{"compound": "3C-silicon carbide", "system": "interstitial S atom, in the lowest form on its migration path", "method": "DFT (PBEsol)", "remark": "not checked against measurements", "algebraically smallest eigenvalue of P_ij, the elastic dipole tensor, in the +2 charge state with E_F at the valence-band edge (positive if the crystal expands) [eV]": 19.1, "elastic dipole tensor, middle principal component, q = +2, E_F at VBM, positive if the defect expands the lattice [eV]": 22.8, "largest principal value of the elastic dipole tensor in charge state +2 with the Fermi level at the VBM (positive for lattice expansion) [eV]": 42.6}
{"compound": "monoclinic hafnium oxide", "space_group": "P2₁/c", "system": "Sr–Cu complex (Sr_Hf–Cuᵢ), in its lowest form at each charge", "method": "r2SCAN meta-GGA", "remark": "not checked against measurements", "algebraically smallest eigenvalue of P_ij, the elastic dipole tensor, in the +1 charge state with E_F at the valence-band edge (positive if the crystal expands) [eV]": 19.1, "elastic dipole tensor, middle principal component, q = +1, E_F at VBM, positive if the defect expands the lattice [eV]": 24.1, "largest principal value of the elastic dipole tensor in charge state +1 with the Fermi level at the VBM (positive for lattice expansion) [eV]": 34.1}
{"compound": "alpha-quartz SiO2", "space_group": "P3221", "system": "Hf on Si's site next to S on O's site, in its lowest form at each charge", "method": "DD-r²SCAN", "remark": "the supercell may bias an open shell's anisotropy; not checked against measurements", "algebraically smallest eigenvalue of P_ij, the elastic dipole tensor, in the +1 charge state with E_F at the valence-band edge (positive if the crystal expands) [eV]": -1.5, "elastic dipole tensor, middle principal component, q = +1, E_F at VBM, positive if the defect expands the lattice [eV]": 4.6, "largest principal value of the elastic dipole tensor in charge state +1 with the Fermi level at the VBM (positive for lattice expansion) [eV]": 15.0}
{"compound": "β-gallium oxide", "space_group": "C2/m", "system": "Li–Ti complex (Li_Ga–Ti_Ga), in its lowest form at each charge", "method": "DD-r²SCAN", "remark": "the supercell may bias an open shell's anisotropy; not checked against measurements", "algebraically smallest eigenvalue of P_ij, the elastic dipole tensor, in the +1 charge state with E_F at the valence-band edge (positive if the crystal expands) [eV]": 2.7, "elastic dipole tensor, middle principal component, q = +1, E_F at VBM, positive if the defect expands the lattice [eV]": 3.5, "largest principal value of the elastic dipole tensor in charge state +1 with the Fermi level at the VBM (positive for lattice expansion) [eV]": 9.4}
{"compound": "corundum (alumina)", "system": "Hf–vacancy complex (Hf_Al–V_Al), in its lowest form at each charge", "method": "HSE06 hybrid DFT", "remark": "the supercell may bias an open shell's anisotropy; not checked against measurements", "minimum principal component of the elastic dipole tensor for q = 0 (positive = expansive) [eV]": 13.3, "intermediate eigenvalue of the elastic dipole tensor in charge state 0 (positive for lattice expansion) [eV]": 20.5, "P_1 in the 0 charge state (elastic dipole principal values ordered P_1 ≥ P_2 ≥ P_3, positive for dilatation of the crystal) [eV]": 28.5}
{"compound": "zinc-blende InP", "space_group": "F-43m", "system": "C on P's site next to Se on P's site, in its lowest form at each charge", "method": "HSE06 hybrid DFT", "minimum principal component of the elastic dipole tensor for q = 0 (positive = expansive) [eV]": -6.8, "intermediate eigenvalue of the elastic dipole tensor in charge state 0 (positive for lattice expansion) [eV]": -6.7, "P_1 in the 0 charge state (elastic dipole principal values ordered P_1 ≥ P_2 ≥ P_3, positive for dilatation of the crystal) [eV]": -5.8}
{"compound": "wurtzite gallium nitride", "system": "Sn–vacancy complex (Sn_Ga–V_N), in its lowest form at each charge", "method": "HSE06 hybrid DFT", "remark": "not checked against measurements", "algebraically smallest eigenvalue of P_ij, the elastic dipole tensor, in the +1 charge state with E_F at the valence-band edge (positive if the crystal expands) [eV]": 1.9, "elastic dipole tensor, middle principal component, q = +1, E_F at VBM, positive if the defect expands the lattice [eV]": 5.1, "largest principal value of the elastic dipole tensor in charge state +1 with the Fermi level at the VBM (positive for lattice expansion) [eV]": 11.6}
{"compound": "c-silicon", "system": "Te–H complex (Te_Si–Hᵢ), in its lowest form at each charge", "method": "HSE06 hybrid DFT", "algebraically smallest eigenvalue of P_ij, the elastic dipole tensor, in the +1 charge state with E_F at the valence-band edge (positive if the crystal expands) [eV]": 8.5, "elastic dipole tensor, middle principal component, q = +1, E_F at VBM, positive if the defect expands the lattice [eV]": 8.5, "largest principal value of the elastic dipole tensor in charge state +1 with the Fermi level at the VBM (positive for lattice expansion) [eV]": 11.8}
{"compound": "diamond (carbon)", "system": "Te–vacancy complex (Te_C–V_C), in the lowest form on its migration path", "method": "HSE06 hybrid DFT", "remark": "depends on the cell's size; the same calculation in r2SCAN missed its lab check", "minimum principal component of the elastic dipole tensor for q = 0 (positive = expansive) [eV]": -5.9, "intermediate eigenvalue of the elastic dipole tensor in charge state 0 (positive for lattice expansion) [eV]": 47.8, "P_1 in the 0 charge state (elastic dipole principal values ordered P_1 ≥ P_2 ≥ P_3, positive for dilatation of the crystal) [eV]": 47.8}